When Cd1 O8 Sc4 Sr1 (space group P-31m, #162) is calculated with PBEsol, the electron effective mass is 0.50 m_e. When KCo2S2 (space group I4/mmm) is calculated with r2SCAN+rVV10, the V/N is 18.1 Å³ per atom.